Calculated properties

Task: estimate the HSE06 ΔSCF on r²SCAN geometries result for a Zn atom (neighbours O at 1.99, 1.99, 2.01 and 2.08 Å; nearest metal Ga at 2.80 Å; 2.92 Å from the defect) at interstitial H (charge +1; as a hydroxyl; nearest metals Ga at 2.5 Å, Ga at 2.5 Å, Zn at 2.9 Å, In at 3.0 Å and In at 4.0 Å) in a-In–Ga–Zn–O with cation ratio In:Ga:Zn = 1:2:1 (remark: not checked against measurements; a learned potential made the glass; includes a lasting rearrangement of the glass; without the cell's charged background, about 0.2 eV higher per unit of positive charge).
Answer: XPS chemical shift ΔEb of the Zn 2p level relative to its mean in the defect-free film 0.28 eV

Task: estimate the r²SCAN ΔSCF result for a Zn atom (neighbours O at 1.92, 1.97 and 2.27 Å; H at 1.59 Å; nearest metal Zn at 2.56 Å; 1.59 Å from the defect) at interstitial H (charge -1; as H on metal; nearest metals Zn at 1.6 Å, Zn at 1.7 Å, In at 3.0 Å, Zn at 3.0 Å and In at 3.1 Å) in amorphous In-Zn oxide (In:Zn = 1:3) (remark: not checked against measurements; a learned potential made the glass; the structure isn't a minimum in HSE06; usually not the lowest form at this charge; without the cell's charged background, about 0.2 eV higher per unit of positive charge).
Answer: XPS chemical shift ΔEb of the Zn 2p level relative to its mean in the defect-free film 0.36 eV

Q: What does PBEsol ΔSCF on HSE06 geometries give for a Zn atom (bonded to 4 O at 1.84 to 2.14 Å; 3.5 Å from the defect's centre; 1.6 Å into the amorphous InGaZnO4 from the interface) at an O vacancy with added H (charge +1; 0.1 Å into the amorphous SiO2 from the interface) in a stack of a-SiO2 on a-InGaZnO4 (model 2) (remark: atoms' shifts narrowly missed their lab check; one small model of the interface; includes a wider rearrangement of the stack)?
A: The Zn 2p CLS vs. mean BE inside defect-free a-InGaZnO4 is 0.77 eV, the Zn 2p initial-state shift with respect to the average binding energy in the interior of the amorphous InGaZnO4 without the defect is 0.87 eV and the ΔBE(Zn 2p), final-state component, w.r.t. avg. BE inside defect-free a-InGaZnO4 is -0.10 eV.

Q: What does r²SCAN ΔSCF give for the metal atom (of those within 4 Å) whose 1s level changes most at an O vacancy (charge +2) in amorphous In-Ga-Zn oxide (In:Ga:Zn = 4:1:1) (remark: not checked against measurements; a learned potential made the glass; without the cell's charged background, about 0.2 eV higher per unit of positive charge; some sites include a lasting rearrangement of the glass)?
A: The Zn 2p ⟨ΔEb⟩ over 7 Zn sites (zero at the mean Zn binding energy of the film without defects) is 0.23 eV, the minimum Zn 2p core-level shift (CLS) across 7 Zn sites, referenced to the mean Zn binding energy in the defect-free film is -0.08 eV and the maximum ΔEB(Zn 2p) over 7 Zn-occupied sites, referenced to the mean for Zn in the defect-free film is 0.59 eV.

Q: What does LAK ΔSCF on r²SCAN geometries give for a Zn atom (with a share of the trapped electrons; neighbours O at 1.95 and 2.04 Å; H at 1.68 Å; nearest metal In at 2.57 Å; 1.68 Å from the defect) at an O vacancy holding one H (charge -1; as H on metal; the missing O was bonded to 2 In and 2 Zn; nearest metals Zn at 1.7 Å, Zn at 1.9 Å, In at 2.4 Å, Zn at 2.5 Å and Ga at 3.2 Å) in amorphous In-Ga-Zn oxide (In:Ga:Zn = 3:1:1) (remark: not checked against measurements; a learned potential made the glass; it may ionize in a larger cell; metals trap two of the electrons, and in HSE06 such forms are almost never as stable as charge +1; includes a lasting rearrangement of the glass; without the cell's charged background, about 0.2 eV higher per unit of positive charge)?
A: The XPS chemical shift ΔEb of the Zn 2p level relative to its mean in the defect-free film is 0.08 eV.

Task: estimate the r²SCAN ΔSCF result for a Zn atom (with a share of the trapped electrons; neighbours O at 2.04, 2.05 and 2.29 Å; nearest metal Ga at 2.54 Å; 1.56 Å from the defect) at an O vacancy with one H 2.5 Å away (charge -1; as H on metal; the missing O was bonded to 2 Ga and 1 Zn; the metals nearest to the vacant site are Ga at 1.4 Å, Zn at 1.6 Å, Ga at 2.9 Å, Ga at 3.4 Å and Zn at 3.4 Å) in a-In–Ga–Zn–O with cation ratio In:Ga:Zn = 2:3:1 (remark: not checked against measurements; a learned potential made the glass; metals trap two of the electrons, and in HSE06 such forms are almost never as stable as charge +1; without the cell's charged background, about 0.2 eV higher per unit of positive charge).
Answer: XPS chemical shift ΔEb of the Zn 2p level relative to its mean in the defect-free film 0.09 eV

Q: What does LAK ΔSCF on r²SCAN geometries give for a Zn atom (neighbours O at 1.96, 1.98, 2.12 and 2.23 Å; H at 1.81 Å; nearest metal Zn at 2.68 Å; 1.81 Å from the defect) at an O vacancy with one H 4.2 Å away (charge -1; as H on metal; the missing O was bonded to 2 In and 2 Zn; the metals nearest to the vacant site are In at 1.6 Å, Zn at 2.0 Å, Zn at 2.5 Å, In at 3.1 Å and Zn at 3.3 Å) in amorphous In-Zn oxide (In:Zn = 1:2) (remark: not checked against measurements; a learned potential made the glass; it may ionize in a larger cell; metals trap two of the electrons, and in HSE06 such forms are almost never as stable as charge +1; without the cell's charged background, about 0.2 eV higher per unit of positive charge)?
A: The XPS chemical shift ΔEb of the Zn 2p level relative to its mean in the defect-free film is -0.09 eV.

Task: estimate the HSE06 ΔSCF on r²SCAN geometries result for a Zn atom (with a share of the trapped electrons; neighbours O at 1.99, 2.02 and 2.31 Å; nearest metal Zn at 2.42 Å; 3.27 Å from the defect) at interstitial H (charge -1; as a hydroxyl; nearest metals Zn at 2.5 Å, Zn at 2.5 Å, Zn at 3.3 Å, Zn at 3.4 Å and Zn at 3.6 Å) in amorphous Ga-Zn-O with Ga:Zn = 1:5 (remark: not checked against measurements; a learned potential made the glass; it may ionize in a larger cell; metals trap two of the electrons, and in HSE06 such forms are almost never as stable as charge +1; without the cell's charged background, about 0.2 eV higher per unit of positive charge).
Answer: XPS chemical shift ΔEb of the Zn 2p level relative to its mean in the defect-free film -0.34 eV